DD-RSH-CAM gives substitutional C on the O site (C_O) in alpha-Al2O3 an emission linewidth at 300 K for hole capture by the -1 charge state of 0.84 eV.
hybrid DFT (HSE06) predicts that interstitial Ti in zinc-blende GaP (F-43m) (remark: a lower state may be missing; this method missed its lab check on levels) has a luminescence band width at 300 K for capture of an electron by the defect with charge +2 of 0.20 eV.
hybrid DFT (HSE06) predicts that Co on C's site in 3C-SiC (F-43m) (remark: this method missed its lab check on levels) has a luminescence band width at 300 K for capture of an electron by the defect with charge +2 of 0.41 eV.
hybrid DFT (HSE06) gives Er on a lattice site (Er_Si) in diamond cubic Si (Fd-3m) (remark: not converged with the cell's size; a charge may not be stable; not checked against measurements) a luminescence band width at 300 K for capture of an electron by the defect with charge 0 of 0.28 eV.
DD-RSH-CAM predicts that Ru on Al's site in wurtzite AlN (P63mc) has an emission linewidth at 300 K for hole capture by the 0 charge state of 0.63 eV.
DD-RSH-CAM predicts that Cr in an interstitial position (Cr_i) in greenockite (CdS) (remark: a lower state may be missing; this method missed its lab check on levels) has an emission linewidth at 300 K for hole capture by the +1 charge state of 0.51 eV.
hybrid DFT (HSE06) predicts that As in an interstitial position (As_i) in rutile MgF2 (P4_2/mnm) (remark: a lower state may be missing; this method missed its lab check on levels) has a luminescence band width at 300 K for capture of an electron by the defect with charge +2 of 0.89 eV.
hybrid DFT (HSE06) gives substitutional Hf on the Al site (Hf_Al) in zinc blende AlAs (F-43m) (remark: this method missed its lab check on levels) an emission linewidth at 300 K for hole capture by the 0 charge state of 0.22 eV.
hybrid DFT (HSE06) gives Cl on O's site in ZrO2 (Pca21) (on the 4a site with 3 Zr + 1 O neighbours at a mean 2.23 Å) (remark: the carriers may be the host's own; may be too deep; a charge may not be stable; this method missed its lab check on levels) an emission linewidth at 300 K for hole capture by the 0 charge state of 0.59 eV.
DD-RSH-CAM gives Ag on In's site in InAl7N8 (Cm) (an ordered alloy) a luminescence band width at 300 K for capture of an electron by the defect with charge -1 of 0.52 eV.
DD-RSH-CAM gives substitutional La on the Hf site (La_Hf) in orthorhombic ZrHfO4 (Cmmm) (remark: a lower state may be missing; this method missed its lab check on levels) a luminescence band width at 300 K for capture of an electron by the defect with charge 0 of 0.77 eV.
DD-RSH-CAM gives O in an interstitial position (O_i) in α-AlF3 (R-3c) (remark: a lower state may be missing; this method missed its lab check on levels) an emission linewidth at 300 K for hole capture by the -1 charge state of 1.33 eV.
hybrid DFT (HSE06) predicts that Ca on Dy's site in Dy2O3 (Ia-3) (on the 8a site with 6 O neighbours at a mean 2.28 Å) (remark: a lower state may be missing; a charge may not be stable; not checked against measurements) has a luminescence band width at 300 K for capture of an electron by the defect with charge 0 of 0.63 eV.
hybrid DFT (HSE06) predicts that substitutional In on the Si site (In_Si) in orthorhombic Si2CN4 (Aea2) (remark: not checked against measurements) has a luminescence band width at 300 K for capture of an electron by the defect with charge 0 of 0.75 eV.
DD-RSH-CAM predicts that substitutional Zn on the Sc site (Zn_Sc) in monoclinic Al7ScN8 (Cm) (atomically ordered alloy) (remark: this method missed its lab check on levels) has a luminescence band width at 300 K for capture of an electron by the defect with charge 0 of 0.61 eV.
DD-RSH-CAM predicts that B on Ga's site in beta-Ga2O3 (C2/m) (on the 4i site with 4 O neighbours at a mean 1.85 Å) has a luminescence band width at 300 K for capture of an electron by the defect with charge +1 of 0.88 eV.